Calculated properties

monoclinic WO2 (space group P21/c), (011) surface, ending in O over O and W4O4, from the bulk band edges; r2SCAN+U; valence band maximum below the vacuum level 5.22 eV
CaO$_3$ (space group Aea2, no. 41), pair of Ca_O and O_Ca antisite defects, charge: 0; r2SCAN (remark: ends as another defect, in which an exchanged atom lies far from the site that it was given); energy cost of swapping two nearby atoms 5.20 eV
MnPd$_2$ (space group Pnma, no. 62), (001)-oriented surface, top layer Pd, then Mn; r2SCAN; γ$_{surf}$ 1.75 J m⁻²
CaGe$_2$O$_5$ (space group P$\bar{1}$, no. 2), neutral missing germanium atom, Wyckoff 2i, x = 0.31, y = 0.68, z = 0.74, germanium-rich growth; r2SCAN; formation enthalpy 8.92 eV
Ba$_2$SrWO$_6$ (space group C2/m, no. 12), barium antisite on the strontium site; r2SCAN with HSE06 band edges (remark: further charges may be stable); ZPL energy for electron capture by the +1 charge state 3.14 eV; lattice relaxation energy for electron capture by the +1 charge state 1.45 eV; average phonon energy ⟨ħω⟩ for electron trapping at a defect of charge +1 50 meV; classical energy barrier to non-radiative electron capture by the defect in charge state +1 0.49 eV; peak photon energy emitted if electron capture by the +1 charge state is radiative 1.69 eV; 300 K emission peak width (FWHM) for capture of a CBM electron by the +1 charge state 0.73 eV
Cr$_{1.5}$Mo$_{0.5}$B (space group I4/mcm, no. 140), randomly mixed alloy; r2SCAN; formation enthalpy -0.19 eV atom⁻¹
4H-SiC (space group P6$_3$mc, no. 186), defect pair of an aluminum-on-silicon substitution and a vanadium-on-silicon substitution; r2SCAN; E(0/-) - E$_{VBM}$ 1.45 eV; E(-/2-) - E$_{VBM}$ 2.36 eV
CdS (space group P6$_3$mc, no. 186); r2SCAN+rVV10 with HSE06 band edges; p-type limit of E$_F$ − E$_V$ -0.08 eV; n-type doping limit (E$_{CBM}$ − E$_F$) -0.85 eV
CrCl$_2$ (space group Pnnm, no. 58), (100)-oriented surface, top layer Cl, then Cr; r2SCAN+U; γ$_{surf}$ 0.11 J m⁻²
HgGa$_4$As$_4$Se (space group R3m, no. 160), selenium antisite on the arsenic site, at (0, 0, 0.05), Wyckoff 3a; r2SCAN+rVV10 with HSE06 band edges; E(+/0) - E$_{VBM}$ 0.98 eV; E$_{CBM}$ - E(+/0) 0.00 eV
C$_{18}$H$_6$F$_6$N$_2$O$_4$ (space group P2$_1$/c, no. 14), missing nitrogen atom, at the chemical potentials of the host's decomposition phases; r2SCAN+rVV10 with HSE06 band edges; midgap formation energy 1.27 eV
Y$_6$Pt$_{13}$Ga$_4$ (space group Im$\bar{3}$m, no. 229), (211)-oriented surface, top layer a half layer of Ga, then Y; r2SCAN; outward relaxation of surface Ga atoms relative to the slab center -0.15 Å